First-principles data

r²SCAN+rVV10 gives Sr4N2Te (Cmcm) an electron occupation of the 2p subshell per nitrogen atom of 4.8, an occupied N 2p band center relative to the valence band maximum of -0.61 eV, an electron occupation of the 5s subshell per tellurium atom of 1.8, an occupied Te 5s band center relative to the valence band maximum of -10.97 eV, an electron occupation of the 5p subshell per tellurium atom of 5.3 and an occupied Te 5p band center relative to the valence band maximum of -2.69 eV. r²SCAN gives BiHfIrO6 (P-31c) an average volume per atom of 13 A^3/atom. r²SCAN+U+rVV10 predicts that KLiMnI4 (I-4) has a formation energy per atom of -1.2 eV/atom. r²SCAN predicts that LaBN (Cmcm) has an electron occupation of the 2p subshell per nitrogen atom of 3.9 and an occupied N 2p band center relative to the Fermi level of -3.82 eV. r²SCAN shifted to the HSE06 gap predicts that Rb3PuF6 (P21/c) has a refractive index at 589 nm at 12° to the c axis of 1.44, an index of refraction for b-polarized light (589 nm) of 1.45 and a refractive index at 589 nm in a direction 23° from the a axis of 1.45. r²SCAN gives La3ONSe2 (C2/m) an electron occupation of the 5d subshell per lanthanum atom of 1.6, an occupied La 5d band center relative to the valence band maximum of -2.18 eV, an electron occupation of the 4f subshell per lanthanum atom of 0.2, an occupied La 4f band center relative to the valence band maximum of -1.15 eV, an electron occupation of the 2p subshell per oxygen atom of 4.7 and an occupied O 2p band center relative to the valence band maximum of -2.58 eV. r²SCAN gives τ-Zr(HPO4)2 a formation energy per atom of -2.4 eV/atom. Experimentally, Zr(HPO4)2 (phase not stated) has a formation enthalpy of -3167.9 kJ/mol (298 K). r²SCAN gives SrLa4Al4TiO15 (Pmma) an electron occupation of the 3d subshell per titanium atom of 2.0, an occupied Ti 3d band center relative to the valence band maximum of -3.64 eV, an electron occupation of the 2p subshell per oxygen atom of 5.0 and an occupied O 2p band center relative to the valence band maximum of -2.27 eV.